Calculated properties

Q: What does r2SCAN give for a neutral missing vanadium atom in V2W3N5 (space group P-6m2, hexagonal) (40-atom cell)?
A: The D(E) averaged from about 0.4 eV below to about 0.4 eV above EF is 0.420 states/eV per atom.

Q: What does AM05 give for CaMg6Y (space group P-6m2, hexagonal)?
A: The D(E) averaged from about 0.4 eV below to about 0.4 eV above EF is 0.712 states/eV per atom.

Task: estimate the HSE06 result for a tin substitutional on magnesium in MgLa4Zn (space group P4/mmm, tetragonal) (1 in 4).
Answer: D(E) averaged from about 0.4 eV below to about 0.4 eV above EF 1.039 states/eV per atom

Q: What does MS-B86bl give for FeZn2Ga6 (space group P-62m, hexagonal)?
A: The D(E) averaged from about 0.4 eV below to about 0.4 eV above EF is 0.530 states/eV per atom.

Task: estimate the PBEsol result for MnIr2Al3 (space group P4/mmm, tetragonal).
Answer: D(E) averaged from about 0.4 eV below to about 0.4 eV above EF 0.415 states/eV per atom, spin polarisation in the vicinity of the Fermi level -61.49 % and largest on-site spin moment 1.646 μ_B

Task: estimate the BEEF-vdW result for a neutral missing copper atom (site 1 of 2) in Y5ScCu4 (space group P4/mmm, tetragonal) (40-atom cell).
Answer: D(E) averaged from about 0.4 eV below to about 0.4 eV above EF 1.069 states/eV per atom

Task: estimate the HISS result for a neutral interstitial copper atom in MoSi2C3 (space group P63mc, hexagonal) (48-atom cell).
Answer: D(E) averaged from about 0.4 eV below to about 0.4 eV above EF 0.233 states/eV per atom

Task: estimate the LAK result for Ge3SiC4 (space group Pm, monoclinic).
Answer: D(E) averaged from about 0.4 eV below to about 0.4 eV above EF 0.212 states/eV per atom